{"compound": "AlZr3Si2Se3", "space_group": "P-4m2", "method": "r2SCAN", "net spin moment [μB per atom]": 0.0}
{"compound": "GaAsO4", "space_group": "No. 109", "method": "r2SCAN", "bulk modulus K [GPa]": 216}
{"compound": "CsZn4As3", "space_group": "P4/mmm", "method": "G₀W₀@r2SCAN (with r2SCAN's spin-orbit coupling added)", "minimum vertical band gap from one-shot GW with spin-orbit coupling [eV]": 0.67, "calculated G0W0+SOC direct–fundamental gap difference [eV]": 0.00}
{"compound": "In2ZnSiAs4", "space_group": "No. 82", "method": "r2SCAN", "atomic volume [Å³/atom]": 25}
{"compound": "WPdO4", "space_group": "No. 2", "method": "r2SCAN+U", "ΔH_f [eV/atom]": -1.6}
{"compound": "Be9C3N2", "space_group": "No. 119", "method": "r2SCAN", "ΔH_f [eV/atom]": -0.5}
{"compound": "AlYSrBaO5", "space_group": "No. 46", "method": "PBE0", "calculated band gap E_g [eV]": 6.4}
{"compound": "BeCd3Te4 (103) surface", "space_group": "No. 121", "method": "r2SCAN+rVV10", "surface energy σ [J m⁻²]": 0.6}